amorphous In-Zn oxide (In:Zn = 1:2), O atom (neighbours Zn at 1.89 Å (which has 4 O), Zn at 1.96 Å (3 O), Zn at 1.99 Å (4 O), In at 2.44 Å (6 O); 3.7 Å from the defect) at an O vacancy holding one H (charge 0; as H on metal; the missing O was bonded to 1 In and 3 Zn; nearest metals Zn at 2.0 Å, Zn at 2.3 Å, Zn at 2.3 Å, In at 2.4 Å and Zn at 2.7 Å); LAK on r²SCAN geometries (remark: not checked against measurements; a learned potential made the glass; it may ionize in a larger cell; this form is never the stable one in HSE06); isotropic ¹⁷O hyperfine coupling -70.1 MHz; principal ¹⁷O hyperfine value (smallest in size) -56.4 MHz; principal ¹⁷O hyperfine value (middle in size) -56.6 MHz; principal ¹⁷O hyperfine value (largest in size) -97.3 MHz
a-InGaO (In:Ga = 1:5), Ga atom (bonded to 4 O at 1.81 to 1.90 Å), defect-free, melt-quenched sample 5; HSE06 on r²SCAN geometries (remark: such values missed their lab check; a learned potential made the glass); quadrupole coupling C_Q of ⁷¹Ga -10.4 MHz
borophosphosilicate glass (Si28B6P4O75, B:P:Si = 3:2:14), reaction Si-O + HBr → Si-Br + H-O of one molecule with one Si-O bond, for a single site chosen for its low-energy transition state, bond length 1.62 Å, the Si under attack bound to 4 O and the departing O to 1 B and 1 Si at 123° to that bond; r²SCAN+rVV10 (remark: the glass is a bond-switching model; other bonds change too); zero-point correction to the reaction energy (from the free gas and the empty glass) 0.17 eV
α-cristobalite SiO2(101) with 4.9 single silanols per nm², band of the O-H stretch of weakly hydrogen-bonded OH bonded to Si (the higher in wavenumber of 2 such; 2 modes per cell) at the reacting site before the step O-SiMe3* + Al2Me6 → O-Al2Me5* + SiMe4 (earlier: SiMe3(NMe2) binds at O-H and loses NMe2 as HNMe2), 1.6 nm² cell; DFT-PBEsol (remark: not checked against measurements); infrared intensity (per cell, field normal to the surface) 0.4 km/mol
monoclinic hafnium oxide (space group P21/c), hafnium–oxygen divacancy, O site, CN = 3 (Hf), d_avg = 2.08 Å, M = 0 μB (q = 0), 1 μB (q = -1), metastable at q = 0; DD-r²SCAN (remark: a lower electronic state was found; one charge is never the lowest (negative U); the carrier changes its orbital on the way; one vibration describes it poorly; from an extrapolated curve; such barriers missed their lab check, and real ones can be far lower); classical capture barrier from the configuration-coordinate curves (electron capture at charge 0) 0.00 eV
bare MgO(100), recoil ejection of Mg from the surface, kick 50° from the outward normal at a random open azimuth to the Mg atom, which has 5 Mg-O bonds to the surface and lies 0.04 Å below the highest atom, 1.41 nm² cell at 0 K; RPBE on r²SCAN geometries (remark: not checked against measurements); frozen-atom removal energy (to take neutral Mg far away with every atom frozen) 9.47 eV
amorphous multicomponent oxide with In, Ga and Zn cations in a mole ratio of 2:3:1, O atom (bonded to 1 Ga and 2 Zn; 2.76 Å from the defect) at an O vacancy holding one H (charge -1; as H on metal; the missing O was bonded to 2 In and 1 Ga; nearest metals In at 1.6 Å, Ga at 2.4 Å, In at 2.4 Å, Ga at 2.8 Å and Zn at 3.1 Å); DFT (r2SCAN) (remark: such values missed their lab check; a learned potential made the glass; metals trap two of the electrons, and in HSE06 such forms are almost never as stable as charge +1); quadrupole coupling C_Q of ¹⁷O 5.41 MHz; field-gradient asymmetry η 0.62
amorphous Ga-Zn oxide (Ga:Zn = 5:1), O atom (bonded to 2 Ga and 1 Zn; 3.45 Å from the defect) at an O vacancy holding one H (charge -1; as H on metal; the missing O was bonded to 3 Ga; nearest metals Ga at 1.6 Å, Ga at 1.7 Å, Ga at 2.2 Å, Ga at 3.2 Å and Ga at 3.3 Å); HSE06 on r²SCAN geometries (remark: such values missed their lab check; a learned potential made the glass; metals trap two of the electrons; the sign means little, as η is near 1); quadrupole coupling C_Q of ¹⁷O -4.70 MHz
BF3* on bixbyite Y2O3(111) fluorinated with 3.1 bridging F per nm², intact molecule, surface coverage 0.52 nm^-2; ωB97M-V//r²SCAN+rVV10 (remark: not checked against measurements); adsorption energy (negative if bound) -2.85 eV
alpha-Al2O3 (space group R-3c), interstitial Ni, net spin 1 μB at charge +1 and 0 μB at charge 0; HSE06 + one-dimensional multiphonon theory (remark: one vibration describes it poorly; near or past the s-wave limit, so it only shows fast capture; such values missed their lab check badly, and real capture can be far faster); direct multiphonon capture cross-section at 300 K (electron capture at charge +1) 5.1e-12 cm²; direct multiphonon capture cross-section at 150 K (electron capture at charge +1) 1.1e-11 cm²; direct multiphonon capture cross-section at 450 K (electron capture at charge +1) 3.1e-12 cm²; direct multiphonon capture coefficient at 300 K (electron capture at charge +1) 9.5e-05 cm³/s; activation energy of the capture cross-section near 300 K (electron capture at charge +1) -0.03 eV
atomic F adlayer on the Si-terminated ZrSi2(021) surface, axes c < a < b, 4.9 F atoms/nm²; r²SCAN+rVV10 on rescaled rev-vdW-DF2 geometries (remark: the same calculation in rev-vdW-DF2 missed its lab check on pure metals); mean adsorption energy per F atom (F taken from gaseous HF minus ½ H2, negative if exothermic) -1.42 eV
acid hydrolysis of the Si–O bond in the SiO2 cluster model Si(OH)F2-OSiH3 by aqueous H3O⁺, associative path, 1 extra explicit water, 1 M etchant; DLPNO-CCSD(T)/CBS//B3LYP-D4 plus ωB97M-V/SMD solvation (remark: this method missed its lab check; with so few waters the barrier may be far off); Gibbs energy barrier at 25 °C (largest rise from the reactants or any minimum reached first) 105.2 kJ/mol; log10 of the Eyring rate per bond in s⁻¹ (25 °C, 1 mol/L of etchant) -5.6